Calculated properties

interfacial diffusion of Cu along the N-terminated Ir(111)–TiN(111) coincidence boundary, near-coincidence 16:13 cell, rotated through 13.9°, TiN layer under 0.8% and 0.8% in-plane strain by RPBE (remark: the same calculation in r2SCAN missed its lab check; an idealized interface) -> copper interstitial or interstitialcy migration barrier in the [-101] direction 1.58 eV, copper interstitial or interstitialcy migration barrier in the [1-21] direction 1.58 eV